Formula & System & Functional & Remark & Quadrupole coupling C_Q of ⁶⁷Zn [MHz] \\
\hline
amorphous InGaZnO4 of low density (4.75 g/cm³) & Zn atom (bonded to 4 O; 2.81 Å from the defect) at an O vacancy holding two H (charge 0; as two H on metals; the missing O was bonded to 1 Ga and 2 Zn; nearest metals Ga at 1.8 Å, Zn at 2.0 Å, Zn at 2.8 Å, In at 2.9 Å and Ga at 3.7 Å) & HSE06 on r2SCAN geometries & such values missed their lab check; a learned potential made the glass & 27.3 \\